Calculated properties

With RPA@r2SCAN, we obtain for HfIrMgZn [#216] a formation energy from the elements of -0.48 eV/atom. Calculations on In3AsS2Se4 [Cm] with rVV10 (remark: doubtful) yield a mh* (harmonic average over directions) of 0.745 mₑ. With DFT (LDA), we obtain for Au2Ga4Sc [#166] a computed band gap of 0.00 eV. With EAM (force field), we obtain for CoNiCu4 [P4/mmm] a lowest zone-center optical phonon frequency (negative if imaginary) of 88.11 cm⁻¹. Calculations on O12Se3Te [#3] with DFT-r2SCAN yield a volumetric mass density of 5.235 g/cc, an average nearest-neighbor distance of 1.804 Å, a lattice parameter along the a axis of 4.605 Å, a unit-cell edge length b of 7.968 Å, a c-axis lattice parameter of 4.812 Å and an interaxial angle β in the conventional cell of 91.31 °. With DFT-HSE06, we obtain for Hf2MnRh [P4/mmm] (+1.6% uniaxial strain along [110], other dimensions held) a computed band gap of 0.00 eV. With DFT-HSE06, we obtain for Cd2Se3Te2Zn3 [#160] (-0.5% biaxial strain in the (11-20) plane) a computed min. direct gap of 0.927 eV, a strain energy of 0.386 meV atom⁻¹ and a ⟨σ∥⟩ (tension positive) of -0.453 GPa. With DFT-HSE06, we obtain for GeSiTa2 [#38] a computed band gap of 0.00 eV. With DFT-r2SCAN, we obtain for HfNZnZr [#12] a V/N of 15.6 Å3/atom. With DFT-HSE06, we obtain for MoRh2Ru4W [#38] a computed band gap of 0.00 eV. With DFT-HSE06, we obtain for Zr2PtAu [P4/mmm] a density of states within about 0.2 eV of the Fermi energy of 0.829 states/eV per atom and a mean Fermi speed of 5.952 10⁵ m/s. Calculations on SiSn [#156] with DFT-r2SCAN yield a lowest zone-center optical phonon frequency (negative if imaginary) of 42.74 cm⁻¹.